{"compound": "HfZr2VN2", "space_group": "Amm2", "method": "SevenNet-l3i5 (machine-learned potential)", "enthalpy of formation [eV per atom]": -1.09}
{"compound": "ordered Hf0.75Zr0.25Se2", "space_group": "C2/m", "method": "DFT-LDA", "enthalpy of formation [eV per atom]": -1.21}
{"compound": "Zn2SnMgO4", "space_group": "P3m1", "method": "r2SCAN meta-GGA", "remark": "doubtful: it includes the strain energy of another functional's geometry", "enthalpy of formation [eV per atom]": -1.75}
{"compound": "InLaSr2", "space_group": "Fm-3m", "method": "revPBE", "remark": "doubtful: it includes the strain energy of another functional's geometry", "enthalpy of formation [eV per atom]": 0.05}
{"compound": "WMoC2", "space_group": "Pmm2", "method": "DFT (PBE)", "remark": "doubtful: it includes the strain energy of another functional's geometry", "enthalpy of formation [eV per atom]": -0.20}
{"compound": "rock-salt indium(III) nitride", "system": "started as rocksalt", "method": "DFT-LDA", "enthalpy of formation [eV per atom]": -0.20, "observed": "InN (wurtzite, P63mc): formation enthalpy -21 kJ/mol, or -0.109 eV/atom (298 K)"}
{"compound": "BaSrZrNbO6", "space_group": "F-43m", "method": "LAK", "enthalpy of formation [eV per atom]": -3.33}
{"compound": "Sn2Cr", "space_group": "Fddd", "method": "DFT (PBE)", "remark": "not the ground state", "enthalpy of formation [eV per atom]": 0.16}
{"compound": "ordered W0.5Mo0.5N", "space_group": "P3m1", "method": "r2SCAN meta-GGA", "enthalpy of formation [eV per atom]": -0.40}
{"compound": "Ga4Ni2O9", "space_group": "Pbam", "method": "PBE+U", "enthalpy of formation [eV per atom]": -1.64}
{"compound": "B2 CoFe", "space_group": "Pm-3m", "method": "r2SCAN meta-GGA", "enthalpy of formation [eV per atom]": -0.23}
{"compound": "Bi4SbO4I", "space_group": "C2/m", "method": "DFT (PBEsol)", "enthalpy of formation [eV per atom]": -0.90}
{"compound": "BaSc2HfO6", "space_group": "R32", "method": "DFT-LDA", "remark": "doubtful: it includes the strain energy of another functional's geometry", "enthalpy of formation [eV per atom]": -3.50}
{"compound": "PtNi4Ge3", "space_group": "Pm", "method": "PET-OMat-S (machine-learned potential)", "enthalpy of formation [eV per atom]": -0.24}
{"compound": "WHfK2F12", "space_group": "Cmmm", "method": "PET-MAD-S 1.6 (machine-learned potential)", "enthalpy of formation [eV per atom]": -3.32}
{"compound": "ordered MgSe0.4Te0.6", "space_group": "Cm", "method": "MACE-MPA-0+D3(BJ) (machine-learned potential)", "enthalpy of formation [eV per atom]": -0.98}
{"compound": "Ga5PAs2Sb2", "space_group": "R3m", "method": "DFT (PBE)", "enthalpy of formation [eV per atom]": -0.25}
{"compound": "Zn2SSe", "space_group": "F-43m", "method": "PBE+D3", "remark": "doubtful: it includes the strain energy of another functional's geometry", "enthalpy of formation [eV per atom]": -0.77}
{"compound": "NbHfP", "space_group": "Pnma", "method": "DFT (PBEsol)", "remark": "doubtful: it includes the strain energy of another functional's geometry", "enthalpy of formation [eV per atom]": -0.90}
{"compound": "ordered In0.5Ga0.5Se", "space_group": "P4/mmm", "method": "r2SCAN meta-GGA", "enthalpy of formation [eV per atom]": -0.46}
{"compound": "VFeP", "space_group": "F-43m", "method": "DFT (PBEsol)", "enthalpy of formation [eV per atom]": -0.79}
{"compound": "ZnSnN2", "space_group": "P-6m2", "method": "PBE+D3(BJ)", "enthalpy of formation [eV per atom]": 0.73}
{"compound": "Co8Mo3Ti", "space_group": "P-4m2", "method": "DFT (PBEsol)", "enthalpy of formation [eV per atom]": -0.08}
{"compound": "LiAgO", "space_group": "P6_3/mmc", "method": "optB88-vdW", "enthalpy of formation [eV per atom]": -0.98}